Computed values

Compound; System; Functional; Remark; Segregation energy relative to the film center (negative = favorable) [eV per Al]
Pca2_1 HfO2 (010) slab in vacuum (6 cation layers); polar axis c, 2×1 cell, bare, doped with 1 Al for Hf and 1 interstitial H per 53 Å² cell, dopants in the second cation layer at the face with the higher vacuum level before doping; r2SCAN on r2SCAN+rVV10 geometries; the same calculation in r2SCAN+rVV10 missed its lab check; -0.874